W<sub>8</sub>VAl<sub>15</sub>O<sub>48</sub> [P312]; HSE06 hybrid DFT (remark: the magnetic order is undecided); largest atomic moment 1.48 μB; magnetisation 0.03 T
ZnCu<sub>2</sub>Zr [Fm-3m]; r2SCAN meta-GGA; bulk modulus 137 GPa
CrNa<sub>2</sub>O<sub>4</sub>(010) surface [Cmcm]; r2SCAN+U; adsorption energy of H2O on a metal or metalloid ion -0.77 eV; adsorption energy of NH3 on a metal or metalloid ion -0.63 eV; adsorption energy of H2O on a metal or metalloid ion less that of NH3 -0.14 eV
Ga<sub>5</sub>Pd<sub>5</sub>Y<sub>2</sub>(012) surface [Pmmm]; r2SCAN meta-GGA; surface energy 1.27 J/m2
orthorhombic SrYCuTe₃ (strontium yttrium copper telluride) [#63], (001) surface plane; r2SCAN+rVV10; surface energy 0.58 J/m2
Bi<sub>4</sub>ZnPr<sub>2</sub> [P-4m2]; r2SCAN+rVV10; volume 29.7 Å³/atom
Al<sub>4</sub>Ta<sub>2</sub>Zr(101) surface [I4/mmm]; r2SCAN meta-GGA; surface energy 2.04 J/m2
LiSnP [P63mc]; HSE06 hybrid DFT; calculated least direct gap 1.45 eV; calculated band gap with spin-orbit coupling 0.78 eV
omega-Ti; r2SCAN meta-GGA (remark: the magnetic order is undecided); net magnetic moment 0.07 μB/atom
Y3SnSe2 [C2/c]; RPBE; adsorption energy of N by RPBE 0.14 eV
MoLa<sub>2</sub>O<sub>6</sub> [I4<sub>1</sub>/acd]; r2SCAN+U; shear modulus 48 GPa; Young's modulus 125 GPa
Cu<sub>9</sub>BaSi<sub>4</sub>(001) surface [I4/mcm]; RPBE; adsorption energy of H by RPBE -0.08 eV
PbMg11Cd4Te16 [I-42m], no spin; HSEsol; density 4.51 g/cm³
Cd<sub>4</sub>Pd [Im-3m]; r2SCAN meta-GGA; volume 24.0 Å³/atom
HgAg<sub>2</sub>SiTe<sub>3</sub>Se [Cm]; G0W0 with spin-orbit coupling; calculated band gap 0.91 eV
epsilon-Hf<sub>3</sub>N<sub>2</sub>; DFT (PBEsol); volume 13.6 Å³/atom
inverse spinel Ga<sub>2</sub>NiO<sub>4</sub> [Imma]; r2SCAN+U; net magnetic moment 0.00 μB/atom
CuNaO [I4/mmm]; r2SCAN meta-GGA (remark: no self-trapped carrier was found); electron self-trapping energy 0.00 eV
PtGe<sub>3</sub>(100) surface [Cmce]; r2SCAN meta-GGA; surface energy 0.38 J/m2
MoSc<sub>2</sub>Ba<sub>3</sub>O<sub>9</sub> [P-3m1]; r2SCAN meta-GGA; net magnetic moment 0.00 μB/atom
Sr2MnZn2As2O2 [I4/mmm], (001) surface; r2SCAN meta-GGA; surface energy 0.88 J/m2
Al<sub>8</sub>Fe<sub>4</sub>Sc(111) surface [I4/mmm]; r2SCAN meta-GGA; surface energy 1.84 J/m2
Sn<sub>2</sub>InTe<sub>3</sub> [P-3m1]; r2SCAN meta-GGA; volume 31.5 Å³/atom
Zn<sub>3</sub>TeS<sub>2</sub> [Cmc2<sub>1</sub>]; r2SCAN+rVV10; bulk modulus 69 GPa